First-principles data

Pt(111)/w-Al0.67Sc0.33N(0001)/Pt(111) capacitor in short circuit, 8 cation planes thick, ordered alloy with zigzag chains of the rarer cation, fcc Pt strained to fit the film, abrupt single-domain model, with Sc in place of all the outermost cations at its top interface, polarized toward the top interface, at the interface that the polarization points away from
functional: r²SCAN+rVV10
remark: not checked against measurements
number of contacts per unit area between film Al and electrode Pt atoms: 21.7 per nm²
min. contact length (film Al to electrode Pt): 3.02 angstrom
average length of interfacial contacts between Al atoms of the film and Pt atoms of the electrode: 3.06 angstrom